| compound | symmetry | system | theory | remark | result |
|---|---|---|---|---|---|
| CH4 on 1 ML H-capped 4H-SiC(000-1) (one H atop each top C) | - | molecular adsorption, coverage 1.02 nm⁻² | r²SCAN+rVV10 | - | deformation energy of the surface 0.00 eV; E_def(adsorbate) 0.00 eV; ΔE_int of the deformed adsorbate and slab -0.11 eV; nonlocal dispersion contribution to the adsorption energy -0.09 eV; ΔZPE of adsorption 0.02 eV; largest harmonic wavenumber of the adsorbed species 3146 cm-1 |
| amorphous In-Ga-Zn-O (In:Ga:Zn = 2:1:3) | - | Zn atom (bonded to 5 O; 3.33 Å from the defect) at an O vacancy (charge +2; the missing O was bonded to 1 In, 1 Ga and 2 Zn; nearest metals Zn at 2.1 Å, Zn at 2.3 Å, In at 2.4 Å, Ga at 2.4 Å and Zn at 3.3 Å) | r2SCAN | not checked against measurements; a learned potential made the glass; without the cell's charged background, about 0.2 eV higher per unit of positive charge; with the core hole its sign may differ | initial-state ΔBE(Zn 1s) vs. the Zn mean in the defect-free film -0.22 eV; Zn 1s binding energy shift in the initial-state approximation, relative to the same atom without the defect 0.06 eV |
| pristine (111) facet of Pt | - | ordered monolayer of the thiol C11H24OS (R-SH → RS* + ½ H2, R = 11-hydroxyundecyl), 1-molecule cell, 3.75 molecules/nm² | r²SCAN+rVV10 on rev-vdW-DF2 geometries | this kind of calculation missed its lab check; such changes were mostly too negative | ΔWF upon coating -2.23 eV |
| perovskite-structured KNbO3 | - | (111) film strained biaxially by 0%, Cm symmetry, a_pc ≤ b_pc ≤ c_pc, monodomain, 0 K, clamped lattice | r²SCAN+rVV10 with PBEsol's Born charges and ε∞ | this method missed its lab check; functionals give different space groups; the cell is polar, so this may be a frozen ferroelectric's response | smallest principal value of the zero-frequency dielectric tensor 27.8; intermediate principal static dielectric constant 46.0; largest principal static dielectric constant 55.4 |
| polar orthorhombic (Pca21) ZrO2 with Al on 12.5% of the cation sites and compensating vacancies on 3.12% of the O sites, with the dopants filling adjacent cation planes in turn, normal to the polar phase's b axis | - | stress-free, Zr28Al4O62 cell, uniform polarization reversal through the tetragonal structure | HSE06 on r²SCAN+rVV10 geometries | not checked against measurements; the polar phase is strongly distorted; the tetragonal structure is distorted; the reversed state isn't stable | barrier to reach the tetragonal phase 3.3 meV per formula unit |
| amorphous Ga-Zn-O with Ga:Zn = 1:5 | - | O atom (bonded to 1 Ga and 3 Zn; 2.82 Å from the defect) at interstitial H (charge -1; as H on metal; nearest metals Zn at 1.6 Å, Zn at 1.7 Å, Zn at 2.7 Å, Zn at 2.9 Å and Zn at 3.0 Å) | r2SCAN | such values missed their lab check; a learned potential made the glass; usually not the lowest form at this charge; includes a lasting rearrangement of the glass | C_Q (e²qQ/h) of ¹⁷O -2.75 MHz; quadrupolar asymmetry parameter η_Q 0.82 |
| hydroxyl-covered m-HfO2(-111) with terminal OH at 2.3/nm², bridging OH at 2.3/nm² and H2O at 2.3/nm² | - | surface Hf atom (bonded to 6 O and H; 2.0 Å below the adsorbate-free surface's top heavy atom) beside the adsorbed product of the step O-H* + SiH3(NiPr2) → O-SiH3* + HNiPr2, coverage = 0.76/nm2 | HSE06 ΔSCF on r²SCAN+rVV10 geometries | its lab check passed, but had no case like this; its calibration, in a metal, may not carry over; the product may have lower forms; less sure for a transition metal in a compound | Hf 4f7/2 core-level binding energy (CLBE, from the surface's pre-adsorption vacuum level, aligned to one measured peak) 21.11 eV |
| adsorbate-free (100) surface of Si0.5Ge0.5 with p(2×2)-ordered tilted dimers | - | O atom (bonded to C, and to Si of the surface) of intact adsorbed acetylacetone (enol), coverage = 0.82/nm2 | PBEsol ΔSCF on r²SCAN+rVV10 geometries | not checked against measurements; one random arrangement of the alloy | O 1s core-electron binding energy (CEBE) shift referenced to O attached to C in an isolated Hacac molecule -0.46 eV |
| Cu GB diffusion, Σ5 (001) twist boundary in fcc Rh | - | - | PBEsol | the same calculation in r2SCAN missed its lab check; may depend on the cell's width | E_segr vs the solute in its ground-state site in bulk Rh (<0 = bound) -0.24 eV |
| gaseous RuO2Br2 | - | name: dibromodioxoruthenium | G0W0@ωB97X-D3(BJ)//ωB97X-D3(BJ) | not checked against measurements | binding energy of occupied level 7, counted from the highest, with levels of like energy grouped 13.0 eV; binding energy of occupied level 8, counted from the highest, with levels of like energy grouped 14.7 eV; binding energy of occupied level 9, counted from the highest, with levels of like energy grouped 14.8 eV; binding energy of occupied level 10, counted from the highest, with levels of like energy grouped 16.2 eV; binding energy of occupied level 11, counted from the highest, with levels of like energy grouped 16.5 eV; binding energy of occupied level 12, counted from the highest, with levels of like energy grouped 16.9 eV |
| the transition state of the gas-phase protolysis Al(CH3)(OH)2 + H2O → Al(OH)3 + CH4 | - | singlet path | ωB97X-D3(BJ) | - | r(H–C) for the bond being formed 1.49 angstrom; MBO(H···C) for the bond being formed 0.37 |
| amorphous In-Ga-Zn oxide (In:Ga:Zn = 2:3:1) | - | O atom (neighbours Ga at 1.88 Å (which has 4 O), Ga at 1.93 Å (5 O), Zn at 2.17 Å (5 O), In at 2.29 Å (6 O)), defect-free, quenched sample 5, 1 eV broadening, energy scale calibrated to ZnO's measured peak | r²SCAN with half a core hole | not checked against measurements; a learned potential made the glass | O K-edge absorption cross section at the 1st of 3 peaks 1.02 Mb; cross section at the 2nd of 3 maxima in the O K-edge NEXAFS 1.01 Mb; maximum cross-section of the 3rd of 3 peaks in the O K-edge absorption spectrum 0.91 Mb |
| CH3NH adsorbed on Al/Cu-terminated η2-CuAl(001) (axes b < c < a) | - | - | rev-vdW-DF2 | - | net Bader charge of the adsorbate -0.86 e; work function shift on adsorption at 1 adsorbate per 1.23 nm² -0.33 eV; highest-frequency harmonic mode of the adsorbate 3296 cm-1 |
| GaN | P63mc | Cu on Ga's site at the threading screw (c-type) dislocation, Burgers vector [0001], line along [0001], lowest core structure found, one defect per 10.4 Å of line | r2SCAN | not checked against measurements | charge transition level ε(+1/0) at the dislocation core, relative to the bulk VBM 1.28 eV; charge transition level ε(0/-2) at the dislocation core, relative to the bulk VBM 2.22 eV; (+1/0) transition level above the bulk valence band maximum for the defect in bulk material 0.19 eV; (0/-1) transition level above the bulk valence band maximum for the defect in bulk material 0.92 eV; (-1/-2) transition level above the bulk valence band maximum for the defect in bulk material 2.29 eV |
| amorphous Ga-Zn-O with Ga:Zn = 5:1 | - | O atom (bonded to 3 Ga; 3.50 Å from the defect) at an O vacancy (charge +2; the missing O was bonded to 3 Ga; nearest metals Ga at 2.2 Å, Ga at 2.5 Å, Ga at 2.6 Å, Ga at 3.1 Å and Zn at 3.1 Å) | r2SCAN | such values missed their lab check; a learned potential made the glass | C_Q (e²qQ/h) of ¹⁷O 4.91 MHz; quadrupolar asymmetry parameter η_Q 0.67 |
| bare TiN(100) surface | - | Cl atom (bonded to W) of intact adsorbed WCl5, coverage = 0.86/nm2 | r²SCAN ΔSCF on r²SCAN+rVV10 geometries | not checked against measurements | Cl 2p3/2 BE shift, initial-state part (adsorbate-free surface WF added, reference: Cl bonded to H in gas-phase HCl) -3.36 eV |
| SiO2 on the polar faces of 4H-SiC | - | C atom (bonded to 4 Si at 1.91 to 1.94 Å; 3.1 Å from the defect's centre; 0.5 Å into the 4H-SiC from the interface at the C face (000-1) of 4H-SiC) at a C dangling bond (backed by three Si) with N in place of the C (charge 0; 0.9 Å into the 4H-SiC from the interface at the C face (000-1) of 4H-SiC) in a stack | r²SCAN ΔSCF on HSE06 geometries | atoms' shifts narrowly missed their lab check; one small model of the interface | C 1s XPS peak shift toward higher binding energy relative to the mean line inside defect-free 4H-SiC 0.67 eV |
| bare SnO2(110) in the rutile structure | - | ordered monolayer of the phosphonic acid C8H19O3P (R-PO(OH)2 → RPO3H* + H*, R = octyl, H* on a surface anion), 2-molecule cell, 3.11 molecules/nm² | rev-vdW-DF2 | sensitive to the slab's thickness; a proton has passed between the heads, so the equation gives their average form | number of gauche defects in the chains 0 per cell; mean number of surface anchoring bonds 1.5 per molecule; average O(molecule)–Sn(surface) bond distance 2.10 angstrom |
| gaseous Si(NMe2)3 | - | name: tris(dimethylamido)silicon | G0W0@ωB97X-D3(BJ)//ωB97X-D3(BJ) | not checked against measurements | binding energy of occupied level 1, counted from the highest, with levels of like energy grouped 6.5 eV; binding energy of occupied level 2, counted from the highest, with levels of like energy grouped 8.4 eV; binding energy of occupied level 3, counted from the highest, with levels of like energy grouped 8.6 eV; binding energy of occupied level 4, counted from the highest, with levels of like energy grouped 8.8 eV; binding energy of occupied level 5, counted from the highest, with levels of like energy grouped 9.5 eV; binding energy of occupied level 6, counted from the highest, with levels of like energy grouped 12.1 eV |
| TaH2F3···AlH2F product complex formed by gas-phase ligand exchange between TaHF4 and AlH3 | - | multiplicity = 1 | ωB97M-V//ωB97X-D3(BJ) | not checked against measurements | enthalpy at 298 K with respect to the infinitely separated reactants -140.8 kJ/mol |
| amorphous Ga-Zn-O with Ga:Zn = 1:1 | - | O atom (bonded to 1 Ga and 2 Zn; 2.78 Å from the defect) at interstitial H (charge -1; as H on metal; nearest metals Zn at 1.6 Å, Zn at 1.8 Å, Ga at 2.8 Å, Zn at 2.9 Å and Zn at 2.9 Å) | LAK on r²SCAN geometries | such values missed their lab check; a learned potential made the glass; usually not the lowest form at this charge | C_Q (e²qQ/h) of ¹⁷O 5.26 MHz |
| bare Ru(0001) | - | band of the antisymmetric deformation of CH3 bonded to three Ru (2 modes per cell) at the reacting site before the step Me* → CH2* + H* (earlier: Me is adsorbed alone), 1.0 nm² cell | PBEsol | not checked against measurements | absolute IR intensity A per cell (E-field perpendicular to the surface) 0.0 km/mol |
| amorphous In-Ga oxide (In:Ga = 1:5) | - | Ga atom (bonded to 5 O; 3.98 Å from the defect) at interstitial H (charge -1; as H on metal; nearest metals Ga at 1.5 Å, Ga at 2.7 Å, Ga at 2.9 Å, In at 3.2 Å and Ga at 3.3 Å) | r2SCAN | not checked against measurements; a learned potential made the glass; usually not the lowest form at this charge; includes a lasting rearrangement of the glass; without the cell's charged background, about 0.2 eV higher per unit of positive charge; with the core hole its sign may differ | initial-state ΔBE(Ga 1s) vs. the Ga mean in the defect-free film -0.34 eV; Ga 1s binding energy shift in the initial-state approximation, relative to the same atom without the defect -0.02 eV |
| α-cristobalite SiO2(101) slab with 4.9 single Si–OH groups per square nanometer of surface | - | reaction O-SiH(NMe2)2* + NH3 → O-Si(NH2)(NMe2)2* + H2 (co-reactant's ligand exchange; following O-H* + SiH(NMe2)3 → O-SiH(NMe2)2* + HNMe2; the grafted Si is bonded to one O of the surface), 1.63 nm² supercell | HSE06-D3(BJ)//r²SCAN+rVV10 with a ωB97M-V cluster correction | not checked against measurements; includes a rearrangement after desorption | desorption energy E_des of the gaseous product -0.39 eV |